(100) silicon with a 2×1 dimer reconstruction and every dimer atom singly H-terminated, etch step (*Si)2(*SiH)Si• + IF5(g) → (*Si)2(*SiH)SiF + IF4(g) (the dangling bond taking F from IF5), supercell cross-section 1.18 nm² / HSE06-D3(BJ)//r2SCAN+rVV10 (remark: not checked against measurements; other bonds change too) / relative energy of the separated products (separated reactants = 0) -1.74 eV / reaction energy from separated reactants to adsorbed products -3.28 eV / energy required to desorb the volatile reaction product 1.54 eV
OSG (SiCOH) with one methyl group per three Si atoms (modeled as Si30C10O55H30), reaction Si-CH3 + H2S → Si-SH + CH4 of one molecule with one Si-CH3 bond, pre-reactive complex, one typical scissile bond (1.84 Å), attack at Si bearing 3 O and 1 C, leaving-group C attached to 3 H and 1 Si at 110°, 111° and 111° to the scissile bond / r2SCAN+rVV10 (remark: the glass is a bond-switching model) / attacked-Si Bader charge 3.16 e / Bader charge of the leaving carbon -0.79 e / partial charge (Bader) on the molecule's S 0.08 e / QTAIM charge of the transferred H atom -0.04 e
monoclinic HfO2 (No. 14), complex of a S dopant on an O site and a H interstitial defect, at the O site with 3 Hf neighbors (average distance 2.08 Å), spin moment 1 μB in the 0 charge state and 0 μB in the -1 charge state / HISS (remark: one charge is never the lowest (negative U)) / ΔQ in the one-dimensional configuration coordinate diagram (0/-1) 4.34 amu^½ Å / largest atom displacement on changing charge state, 0/-1 0.57 Å
amorphous In-Ga oxide (In:Ga = 1:5), O atom (neighbours Ga at 1.83 Å (which has 4 O), Ga at 1.89 Å (4 O), In at 2.18 Å (4 O); 3.29 Å from the defect) at interstitial H (charge -1; as H on metal; nearest metals In at 1.8 Å, Ga at 2.5 Å, Ga at 2.7 Å, Ga at 2.9 Å and Ga at 3.0 Å) / r2SCAN (remark: such values missed their lab check; a learned potential made the glass; usually not the lowest form at this charge) / ¹⁷O C_Q 4.80 MHz / η_Q 0.78
bare wurtzite ZnO(10-10), surface O atom (bonded to 2 Zn, and to W of the adsorbate; 0.3 Å above the adsorbate-free surface's top heavy atom) beside the adsorbed product of the step WF6 → WF5* + F*, coverage 0.75 per nm² / PBEsol ΔSCF on r2SCAN+rVV10 geometries (remark: its lab check passed, but had no case like this; the product may have lower forms; less sure, as electrons probably drifted into a level that the hole pulls down) / O 1s binding energy (referenced to the vacuum level of the adsorbate-free surface, calibrated to one measured line) 537.06 eV / ΔBE(O 1s) vs. the substrate peak 1.45 eV
bilayer of GaSe-type GaInS2 (S-In-Ga-S from the bottom) on GaSe with its upper layer shifted 7/12 of the cell's long diagonal from AbbA AccA stacking, sites lettered from the bottom, anions in capitals, strained to a common lattice, AbbA BaaB is at 1/3 / r2SCAN+rVV10 (remark: not checked against measurements) / relative energy with respect to AbbA BaaB stacking 11.27 meV per unit cell / spacing of the atomic planes bounding the van der Waals gap 3.259 Å / electrostatic potential difference (vacuum above minus vacuum below) 339.6 mV
Ru diffusion along the Σ5 (001) twist grain boundary in fcc Rh / RPBE (remark: the same calculation in r2SCAN missed its lab check) / vacancy-mediated migration barrier of substitutional Ru on Rh sites along [310], as an Ru–vacancy pair 0.88 eV / vacancy-mediated migration barrier of substitutional Ru on Rh sites along [-130], as an Ru–vacancy pair 0.67 eV
gaseous SnH(NH2)3, name: triamidohydridotin / binary-encounter-Bethe (BEB) theory on G0W0 levels//ωB97X-D3(BJ) (remark: not checked against measurements) / total electron ionization cross section at 10 eV 0.117 Å² / total electron ionization cross section at 12 eV 0.800 Å² / total electron ionization cross section at 15 eV 2.35 Å² / total electron ionization cross section at 20 eV 5.21 Å² / total electron ionization cross section at 30 eV 9.18 Å² / total electron ionization cross section at 50 eV 12.3 Å²
HfB2 (P6/mmm), dissolved Be, rich limits set by the pure elements or spontaneous vacancies, ignoring other compounds / optB86b-vdW on r2SCAN geometries (remark: the same calculation in r2SCAN missed its lab check; may not be converged with the cell's size; this route is in doubt) / activation energy for Hf-vacancy-mediated diffusion at equilibrium under Hf-rich conditions, referenced to the most stable site 14.44 eV / equilibrium activation energy Q for diffusion via Hf vacancies in the B-rich limit, measured from its lowest-energy site 6.63 eV
gas-phase ligand exchange Ir(acac)(cod) + BCl3 → Ir(cod)Cl + BCl2OC(CH3)(CHC(CH3)(O)), acac: acetylacetonate, cod: 1,5-cyclooctadiene / transition-state theory with Eckart tunneling on ωB97M-V//ωB97X-D3(BJ) (remark: not checked against measurements; overstated, as the saddle lies below the reactants) / log10 of the bimolecular rate constant in cm³/(molecule·s) at 100 °C (high-pressure limit) -14.7 / log10 of the bimolecular rate constant in cm³/(molecule·s) at 200 °C (high-pressure limit) -14.9 / log10 of the bimolecular rate constant in cm³/(molecule·s) at 300 °C (high-pressure limit) -14.9 / log10 of the bimolecular rate constant in cm³/(molecule·s) at 400 °C (high-pressure limit) -15.0
B2Ti (No. 191), Ca diffusion by exchange with a vacancy, Ti sublattice, paired with V_Ti, rich limits at the elemental references or the onset of spontaneous vacancy formation, other compounds not considered / optB86b-vdW on r2SCAN geometries (remark: the same calculation in r2SCAN missed its lab check; may not be converged with the cell's size; diffusion in real samples may be far faster) / activation energy of diffusion with equilibrium vacancies, Ti-rich 11.26 eV / activation energy of diffusion with equilibrium vacancies, B-rich 7.97 eV
4H-CSi, Cl dopant on a C site, 4H polytype, C(h) site, q = -1, no phonon-carrier scattering, defect concentration 1×10²⁰ cm⁻³, directionally averaged / r2SCAN + T-matrix and Boltzmann transport (remark: this method missed its lab check on dopants that give free carriers; the defect's scattering is probably a little low) / κ_L (300 K, boundary MFP 20 nm) 22.6 W m-1 K-1 / κ_L (300 K, boundary MFP 100 nm) 46.0 W m-1 K-1 / κ_L (300 K, boundary MFP 1000 nm) 93.5 W m-1 K-1